Computed values

LDA predicts that S8 Si3 Zr1 (P-3m1, no. 164) (remark: doubtful: the gap is so narrow that the bands may be crossed or inverted) has a calculated bandgap energy of 0.1 eV.